Simulation summary

1. YScRhNi (space group F-43m): r2SCAN meta-GGA electron-phonon resistivity at 300 K 9 μΩ cm
2. ZrP$_{2}$ (space group P6/mmm), at the lattice parameters of ZrGa$_{2}$: rMS-RPBEl density of electronic states g(E) within roughly 0.2 eV on either side of the Fermi level 0.524 states/eV per atom, Fermi-surface average of v$_{F}$ 7.689 10⁵ m/s
3. HfMo$_{2}$O$_{8}$ (space group P-3m1), (0001) in-plane biaxial strain of -1.2%: DD-RSH-CAM calculated minimum direct band gap 6.623 eV
4. CsRbAs$_{2}$H$_{2}$ (space group Cm): r2SCAN+D4 volume per atom 27 Å³/atom
5. β-cristobalite SiO$_{2}$ (space group I-42d), (100) in-plane biaxial strain of +1.5%: OFR2 energy difference ΔE with respect to the unstrained lattice 1.491 meV atom⁻¹, average of the two in-plane principal stresses (tension taken as positive) 1.317 GPa
6. Pb$_{2}$MnO$_{2}$Cl$_{2}$ (space group I4/mmm): HSE06 hybrid DFT (remark: doubtful: it includes the strain energy of another functional's geometry) formation energy -1.3 eV/atom
7. Rb$_{2}$AuCl (space group R3m): r2SCAN meta-GGA conduction-band effective mass 0.45 mₑ
8. SrPdNiZn (space group R3m): DFT (PBEsol) elastic tensor component C$_{13}$ 18.39 GPa, elastic tensor component C$_{33}$ 91.82 GPa, elastic tensor component C$_{44}$ 7.56 GPa, ħω_p (directional average) 4.546 eV, intraband plasma frequency ω$_{p}$ (E ∥ ab) 5.096 eV, ħω_p,c 3.169 eV
9. CdBaB2O5 (space group #5), in the unit cell of BaMgB2O5: DFT (PBEsol) calculated VBM–CBM gap 3.0 eV
10. MoAs2 (space group Cmc21): DFT-LDA density of electronic states g(E) within roughly 0.2 eV on either side of the Fermi level 0.211 states/eV per atom
11. SrInN (space group P4/nmm): r2SCAN meta-GGA (remark: without LO-TO splitting) ω$_{max}$(Γ) 614 1/cm
12. ordered Ga$_{0.4}$Al$_{0.6}$N (space group R3m): TPSS directionally averaged hole effective mass (harmonic mean) 0.614 mₑ